[PBEsol + Boltzmann transport with a constant mean free path] CaGaSn (P63/mmc), r2SCAN structure (remark: not checked against measurements): orbital magnetoresistance with the field perpendicular to the current (three-axis average, field × mean free path = 100 T nm) = 1.8 %, orbital magnetoresistance with the field perpendicular to the current (three-axis average, field × mean free path = 1000 T nm) = 77 %, longitudinal orbital MR (three-axis average, field × mean free path = 100 T nm) = 0.42 %, longitudinal orbital MR (three-axis average, field × mean free path = 1000 T nm) = 7.3 %